pyrochlore O7Sc2Si2, electrons in the conduction band by HSE06 + spin-orbit coupling -> maximum power factor per unit relaxation time (PF/τ) at 300 K 26 ×10¹⁰ W/(m K² s), maximum power factor per unit relaxation time (PF/τ) at 600 K 36 ×10¹⁰ W/(m K² s), maximum power factor per unit relaxation time (PF/τ) at 900 K 39 ×10¹⁰ W/(m K² s)
Ba2Zn2P2O (C2/m), holes by HSE06 + spin-orbit coupling -> maximum power factor per unit relaxation time (PF/τ) at 300 K 21 ×10¹⁰ W/(m K² s), maximum power factor per unit relaxation time (PF/τ) at 600 K 44 ×10¹⁰ W/(m K² s), maximum power factor per unit relaxation time (PF/τ) at 900 K 61 ×10¹⁰ W/(m K² s)
KSmTe2 (R-3m, no. 166), mobile holes (h⁺) by r2SCAN + spin-orbit coupling -> maximum power factor per unit relaxation time (PF/τ) at 300 K 3.4 ×10¹⁰ W/(m K² s), maximum power factor per unit relaxation time (PF/τ) at 600 K 9.4 ×10¹⁰ W/(m K² s), maximum power factor per unit relaxation time (PF/τ) at 900 K 17 ×10¹⁰ W/(m K² s)
Bi3O7Ta (P-1, no. 2), mobile holes (h⁺) by r2SCAN + spin-orbit coupling -> maximum power factor per unit relaxation time (PF/τ) at 300 K 13 ×10¹⁰ W/(m K² s), maximum power factor per unit relaxation time (PF/τ) at 600 K 21 ×10¹⁰ W/(m K² s), maximum power factor per unit relaxation time (PF/τ) at 900 K 24 ×10¹⁰ W/(m K² s)
BeCdP4Si2 (I-4, no. 82), mobile holes (h⁺) by r2SCAN + spin-orbit coupling -> peak τ-scaled power factor σS²/τ at 300 K under the constraint abs(S) ≥ 100 μV K⁻¹ 15 ×10¹⁰ W/(m K² s)
K2Zr(IO3)6 (R-3), holes by r2SCAN + spin-orbit coupling -> maximum power factor per unit relaxation time (PF/τ) at 300 K 5.6 ×10¹⁰ W/(m K² s), maximum power factor per unit relaxation time (PF/τ) at 600 K 7.0 ×10¹⁰ W/(m K² s), maximum power factor per unit relaxation time (PF/τ) at 900 K 7.8 ×10¹⁰ W/(m K² s)
Cd2IP3 (C2/c, no. 15), mobile holes (h⁺) by r2SCAN + spin-orbit coupling -> peak τ-scaled power factor σS²/τ at 300 K under the constraint abs(S) ≥ 100 μV K⁻¹ 9.4 ×10¹⁰ W/(m K² s)
Na3OPS3 (Cmc21, no. 36), mobile holes (h⁺) by HSE06 + spin-orbit coupling (remark: The holes are so heavy that they may hop rather than move in bands, which the calculation assumes) -> maximum power factor per unit relaxation time (PF/τ) at 300 K 7.1 ×10¹⁰ W/(m K² s), maximum power factor per unit relaxation time (PF/τ) at 600 K 9.1 ×10¹⁰ W/(m K² s), maximum power factor per unit relaxation time (PF/τ) at 900 K 9.5 ×10¹⁰ W/(m K² s)
Ba2CuO2Cl (R-3m), electrons by HSE06 + spin-orbit coupling -> maximum power factor per unit relaxation time (PF/τ) at 300 K 16 ×10¹⁰ W/(m K² s), maximum power factor per unit relaxation time (PF/τ) at 600 K 33 ×10¹⁰ W/(m K² s), maximum power factor per unit relaxation time (PF/τ) at 900 K 44 ×10¹⁰ W/(m K² s)
Ag2BaSe4Sn (I222, no. 23), mobile holes (h⁺) by r2SCAN + spin-orbit coupling (remark: The undoped crystal's own electrons and holes change the coefficient by 10 μV/K or more up to 10¹⁸ per cm³ at 600 K and up to 10¹⁹ at 900 K, and the second set's often at heavier doping and lower temperature too. Those values hang on the gap, and on giving electrons and holes the same relaxation time. r2SCAN usually makes a gap too narrow. HSE06 gives these bands a gap of 0.88 eV) -> maximum power factor per unit relaxation time (PF/τ) at 300 K 2.7 ×10¹⁰ W/(m K² s), maximum power factor per unit relaxation time (PF/τ) at 600 K 7.5 ×10¹⁰ W/(m K² s), maximum power factor per unit relaxation time (PF/τ) at 900 K 13 ×10¹⁰ W/(m K² s)
GeSb2Te4 (R3m), holes by r2SCAN + spin-orbit coupling (remark: The undoped crystal's own electrons and holes change the coefficient by 10 μV/K or more up to 10¹⁹ per cm³ at 300 K, up to 10²⁰ at 600 K and up to 10²⁰ at 900 K, and the second set's often at heavier doping and lower temperature too. Those values hang on the overlap, and on giving electrons and holes the same relaxation time. r2SCAN can close a real gap. HSE06 gives these bands no gap) -> peak τ-scaled power factor σS²/τ at 600 K under the constraint abs(S) ≥ 100 μV K⁻¹ 18 ×10¹⁰ W/(m K² s)
HgMoO4 (C2/c), electrons by r2SCAN + spin-orbit coupling -> maximum power factor per unit relaxation time (PF/τ) at 300 K 27 ×10¹⁰ W/(m K² s), maximum power factor per unit relaxation time (PF/τ) at 600 K 60 ×10¹⁰ W/(m K² s), maximum power factor per unit relaxation time (PF/τ) at 900 K 80 ×10¹⁰ W/(m K² s)
C2NiSr (Amm2, no. 38), electrons in the conduction band by HSE06 + spin-orbit coupling -> maximum power factor per unit relaxation time (PF/τ) at 300 K 10 ×10¹⁰ W/(m K² s), maximum power factor per unit relaxation time (PF/τ) at 600 K 31 ×10¹⁰ W/(m K² s), maximum power factor per unit relaxation time (PF/τ) at 900 K 52 ×10¹⁰ W/(m K² s)
BeHg3Te4 (P-43m, no. 215), mobile holes (h⁺) by HSE06 + spin-orbit coupling -> maximum power factor per unit relaxation time (PF/τ) at 300 K 6.5 ×10¹⁰ W/(m K² s), maximum power factor per unit relaxation time (PF/τ) at 600 K 18 ×10¹⁰ W/(m K² s), maximum power factor per unit relaxation time (PF/τ) at 900 K 35 ×10¹⁰ W/(m K² s)
Ba2O6PbU (Fm-3m, no. 225), mobile holes (h⁺) by r2SCAN + spin-orbit coupling (remark: The undoped crystal's own electrons and holes change the coefficient by 10 μV/K or more up to 10¹⁸ per cm³ at 900 K, and the second set's often at heavier doping and lower temperature too. Those values hang on the gap, and on giving electrons and holes the same relaxation time. r2SCAN usually makes a gap too narrow. HSE06 gives these bands a gap of 2.46 eV) -> maximum power factor per unit relaxation time (PF/τ) at 300 K 22 ×10¹⁰ W/(m K² s), maximum power factor per unit relaxation time (PF/τ) at 600 K 35 ×10¹⁰ W/(m K² s), maximum power factor per unit relaxation time (PF/τ) at 900 K 39 ×10¹⁰ W/(m K² s)
BaGa2O4 (Cmc21), electrons by HSE06 + spin-orbit coupling -> maximum power factor per unit relaxation time (PF/τ) at 300 K 2.5 ×10¹⁰ W/(m K² s), maximum power factor per unit relaxation time (PF/τ) at 600 K 7.0 ×10¹⁰ W/(m K² s), maximum power factor per unit relaxation time (PF/τ) at 900 K 13 ×10¹⁰ W/(m K² s)
FeHf2PdSb2 (I-42d, no. 122), mobile holes (h⁺) by r2SCAN + spin-orbit coupling (remark: The undoped crystal's own electrons and holes change the coefficient by 10 μV/K or more up to 10¹⁹ per cm³ at 900 K, and the second set's often at heavier doping and lower temperature too. Those values hang on the gap, and on giving electrons and holes the same relaxation time. HSE06 gives these bands a gap of 1.20 eV) -> maximum power factor per unit relaxation time (PF/τ) at 300 K 26 ×10¹⁰ W/(m K² s), maximum power factor per unit relaxation time (PF/τ) at 600 K 56 ×10¹⁰ W/(m K² s), maximum power factor per unit relaxation time (PF/τ) at 900 K 69 ×10¹⁰ W/(m K² s)
ZnGa2SiAs4 (I-42m), holes by r2SCAN + spin-orbit coupling -> peak τ-scaled power factor σS²/τ at 300 K under the constraint abs(S) ≥ 100 μV K⁻¹ 7.4 ×10¹⁰ W/(m K² s), peak τ-scaled power factor σS²/τ at 600 K under the constraint abs(S) ≥ 100 μV K⁻¹ 31 ×10¹⁰ W/(m K² s)
FOY (Pnma, no. 62), mobile holes (h⁺) by HSE06 + spin-orbit coupling -> maximum power factor per unit relaxation time (PF/τ) at 300 K 14 ×10¹⁰ W/(m K² s), maximum power factor per unit relaxation time (PF/τ) at 600 K 32 ×10¹⁰ W/(m K² s), maximum power factor per unit relaxation time (PF/τ) at 900 K 36 ×10¹⁰ W/(m K² s)
Bi2O2Se (I4/mmm, no. 139), electrons in the conduction band by r2SCAN + spin-orbit coupling (remark: The undoped crystal's own electrons and holes change the coefficient by 10 μV/K or more up to 10¹⁸ per cm³ at 600 K and up to 10¹⁹ at 900 K, and the second set's often at heavier doping and lower temperature too. Those values hang on the gap, and on giving electrons and holes the same relaxation time. r2SCAN usually makes a gap too narrow. HSE06 gives these bands a gap of 0.82 eV) -> maximum power factor per unit relaxation time (PF/τ) at 300 K 4.7 ×10¹⁰ W/(m K² s), maximum power factor per unit relaxation time (PF/τ) at 600 K 16 ×10¹⁰ W/(m K² s), maximum power factor per unit relaxation time (PF/τ) at 900 K 31 ×10¹⁰ W/(m K² s)
B6Ba2MgO12 (R-3, no. 148), electrons in the conduction band by HSE06 + spin-orbit coupling -> maximum power factor per unit relaxation time (PF/τ) at 300 K 5.2 ×10¹⁰ W/(m K² s), maximum power factor per unit relaxation time (PF/τ) at 600 K 12 ×10¹⁰ W/(m K² s), maximum power factor per unit relaxation time (PF/τ) at 900 K 19 ×10¹⁰ W/(m K² s)
Ba2Cu2HfSe5 (C2/m, no. 12), electrons in the conduction band by r2SCAN + spin-orbit coupling (remark: The undoped crystal's own electrons and holes change the coefficient by 10 μV/K or more up to 10¹⁸ per cm³ at 300 K, up to 10¹⁹ at 600 K and up to 10²⁰ at 900 K, and the second set's often at heavier doping and lower temperature too. Those values hang on the gap, and on giving electrons and holes the same relaxation time. r2SCAN usually makes a gap too narrow. HSE06 gives these bands a gap of 0.67 eV) -> peak τ-scaled power factor σS²/τ at 300 K under the constraint abs(S) ≥ 100 μV K⁻¹ 5.1 ×10¹⁰ W/(m K² s)
Sr3MgTa2O9 (P-3m1), electrons by r2SCAN + spin-orbit coupling -> peak τ-scaled power factor σS²/τ at 300 K under the constraint abs(S) ≥ 100 μV K⁻¹ 4.1 ×10¹⁰ W/(m K² s)
B3KO6Zn (P-1, no. 2), electrons in the conduction band by HSE06 + spin-orbit coupling -> maximum power factor per unit relaxation time (PF/τ) at 300 K 3.2 ×10¹⁰ W/(m K² s), maximum power factor per unit relaxation time (PF/τ) at 600 K 8.9 ×10¹⁰ W/(m K² s), maximum power factor per unit relaxation time (PF/τ) at 900 K 16 ×10¹⁰ W/(m K² s)
Hg2CdS3 (Cmc21), holes by HSE06 + spin-orbit coupling -> peak τ-scaled power factor σS²/τ at 300 K under the constraint abs(S) ≥ 100 μV K⁻¹ 8.9 ×10¹⁰ W/(m K² s)
AgCu2AsS4 (I-42m), holes by HSE06 + spin-orbit coupling -> maximum power factor per unit relaxation time (PF/τ) at 300 K 15 ×10¹⁰ W/(m K² s), maximum power factor per unit relaxation time (PF/τ) at 600 K 44 ×10¹⁰ W/(m K² s), maximum power factor per unit relaxation time (PF/τ) at 900 K 68 ×10¹⁰ W/(m K² s)
YbMgGa4 (P-6m2), electrons by HSE06 + spin-orbit coupling -> maximum power factor per unit relaxation time (PF/τ) at 300 K 2.7 ×10¹⁰ W/(m K² s), maximum power factor per unit relaxation time (PF/τ) at 600 K 8.4 ×10¹⁰ W/(m K² s), maximum power factor per unit relaxation time (PF/τ) at 900 K 17 ×10¹⁰ W/(m K² s)
β-O4SiSr2 (P21/c, no. 14), mobile holes (h⁺) by HSE06 + spin-orbit coupling -> maximum power factor per unit relaxation time (PF/τ) at 300 K 8.1 ×10¹⁰ W/(m K² s), maximum power factor per unit relaxation time (PF/τ) at 600 K 11 ×10¹⁰ W/(m K² s), maximum power factor per unit relaxation time (PF/τ) at 900 K 12 ×10¹⁰ W/(m K² s)
AgInSe2 (R3m), electrons by r2SCAN + spin-orbit coupling (remark: The undoped crystal's own electrons and holes change the coefficient by 10 μV/K or more up to 10²⁰ per cm³ at 300 K, up to 10²⁰ at 600 K and up to 10²⁰ at 900 K, and the second set's often at heavier doping and lower temperature too. Those values hang on the overlap, and on giving electrons and holes the same relaxation time. r2SCAN can close a real gap. HSE06 gives these bands no gap) -> maximum power factor per unit relaxation time (PF/τ) at 300 K 4.1 ×10¹⁰ W/(m K² s), maximum power factor per unit relaxation time (PF/τ) at 600 K 6.5 ×10¹⁰ W/(m K² s), maximum power factor per unit relaxation time (PF/τ) at 900 K 10 ×10¹⁰ W/(m K² s)
TlHgCl3 (Pnma), holes by r2SCAN + spin-orbit coupling -> maximum power factor per unit relaxation time (PF/τ) at 300 K 8.6 ×10¹⁰ W/(m K² s), maximum power factor per unit relaxation time (PF/τ) at 600 K 17 ×10¹⁰ W/(m K² s), maximum power factor per unit relaxation time (PF/τ) at 900 K 20 ×10¹⁰ W/(m K² s)
enargite-type Cu3S4Sb, electrons in the conduction band by r2SCAN + spin-orbit coupling (remark: The undoped crystal's own electrons and holes change the coefficient by 10 μV/K or more up to 10¹⁹ per cm³ at 300 K, up to 10²⁰ at 600 K and up to 10²¹ at 900 K, and the second set's often at heavier doping and lower temperature too. Those values hang on the gap, and on giving electrons and holes the same relaxation time. r2SCAN usually makes a gap too narrow. HSE06 gives these bands a gap of 0.49 eV) -> peak τ-scaled power factor σS²/τ at 300 K under the constraint abs(S) ≥ 100 μV K⁻¹ 11 ×10¹⁰ W/(m K² s)
O4TaY (P21/c, no. 14), electrons in the conduction band by r2SCAN + spin-orbit coupling -> maximum power factor per unit relaxation time (PF/τ) at 300 K 9.9 ×10¹⁰ W/(m K² s), maximum power factor per unit relaxation time (PF/τ) at 600 K 21 ×10¹⁰ W/(m K² s), maximum power factor per unit relaxation time (PF/τ) at 900 K 31 ×10¹⁰ W/(m K² s)